Computed values

At the rev-vdW-DF2 level, a neutral Mo-on-S antisite defect (Mo<sub>S</sub>) (next to 3 Mo) in TiMoS<sub>4</sub> [P-6m2] (24-atom supercell, referenced to the pure elements) shows a ΔE<sub>f</sub> of 3.76 eV.
According to r²SCAN+rVV10, Bi substituting for Mo (next to 6 Te) in Mo2SSeTe2 [P3m1] (1 in 8) has an energy of substitution of 4.24 eV.
At the DFT (PBE) level, a (110)-oriented surface of ZrTaC<sub>2</sub> [P4/mmm] (thickness t = 4.6 Å) shows a workfunction of 3.08 eV.
According to AM05, a neutral Ge vacancy (V<sub>Ge</sub>) in chalcopyrite zinc germanium diarsenide (32-atom supercell, referenced to the pure elements) (remark: doubtful: it includes the strain energy of another functional's geometry) has a ΔE<sub>f</sub> of 2.68 eV.